Computed values

[PBE0-D3(BJ)/SMD//B3LYP-D4] the aqueous cleavage of the Si-N bond of Si(NHSiH3)(NH2)2-NH2 (a cluster model of silicon nitride) by HF with HCl, 3 further explicit waters, etchant at 1 mol/L, its parts already together, associative path (remark: this method missed its lab check; the change with temperature is unreliable; ωB97M-V's Si-N barriers are far below those from measured etch rates): log10 of the reaction rate per bond in 1/s from the Eyring equation at 80 °C with the preassociated etchant complex at 1 M = 8.1
[r2SCAN+rVV10] EtOH adsorbed on β-Si3N4(10-10) with 4.5 NH2 and 4.5 NH per nm², 0.76 intact molecules per nm² (remark: not checked against measurements): ΔE_ads (negative means binding) = -0.76 eV
[RPBE on rescaled r2SCAN geometries] additional C atom in a-Ru72B28, in one cell, at the highest saddle of the easiest endless path, with nearby atoms Ru 1.89, Ru 1.90, Ru 2.05, Ru 2.13, Ru 2.31 Å away, without zero-point energy (remark: not checked against measurements; for H in metallic glasses such barriers are mostly above the measured ones; a learned potential made the glass): solution energy plus diffusion barrier per atom, from diamond = 1.81 eV, Ea,diff = 1.55 eV
[transition-state theory with Eckart tunneling on r2SCAN-D4//ωB97X-D3(BJ)] gas-phase protolysis Pt(acac)2 + (CH3)2NNH2 → Pt(CH3N(CH3)NH)(acac) + Hacac, Hacac: acetylacetone (enol), acac: acetylacetonate (remark: the same calculation in ωB97M-V missed its lab check on rates; part of the path wasn't followed, so the barrier may be higher): log10 of the high-pressure-limit rate constant (cm³ molecule⁻¹ s⁻¹) at 100 °C = -26.2, log10 of the high-pressure-limit rate constant (cm³ molecule⁻¹ s⁻¹) at 200 °C = -23.9, log10 of the high-pressure-limit rate constant (cm³ molecule⁻¹ s⁻¹) at 300 °C = -22.4, log10 of the high-pressure-limit rate constant (cm³ molecule⁻¹ s⁻¹) at 400 °C = -21.3
[hybrid DFT (HSE06)] monoclinic gallium(III) oxide, Zn–Zn defect pair (Zn_{Ga}–Zn_{Ga}), charge -1, spin 1/2, on the Ga site with 4 O at a mean 1.84 Å and the Ga site with 4 O at a mean 1.84 Å, about Cs symmetry, nucleus: Zn with 4 O at 1.89 to 1.99 Å, part of the defect, 1.99 Å from the atom with the most spin, mean of 2 alike (remark: the isotropic part lacks core polarization): isotropic part of the zinc-67 hyperfine coupling = -13.5 MHz, ⁶⁷Zn anisotropic hyperfine constant b (A∥ = a + 2b) = -1.61 MHz
[RPBE] individual Ir atom on the (110) surface of Ag (remark: the same calculation in r2SCAN+rVV10 missed its lab check on barriers; the adatom is metastable, as it's lower once it enters or rearranges the surface; functionals disagree on its spin): activation energy for surface diffusion by hopping, second-lowest-barrier direction = 1.696 eV, barrier for replacement of a surface-layer atom by the adatom (exchange process) = 0.172 eV
[DFT (r2SCAN)] intermetallic Mo3Al in Pm-3n, Nb dopant on an Al site (Nb_{Al}) (remark: not checked against measurements): solution energy of Nb relative to bulk Nb and bulk Al = 1.75 eV
[rev-vdW-DF2] tungsten replacing one titanium atom 1.3 Å below the silicon-terminated (021) face of C49-TiSi2, lattice parameters a < c < b (remark: this method missed its lab check on pure metals; the real surface would probably be partly covered by its own adatoms): energy to replace one titanium atom with tungsten using the elemental solids as reservoirs = 1.30 eV, solute segregation energy (zero at the corresponding site 4.5 Å deep, negative where this site is more stable) = -0.25 eV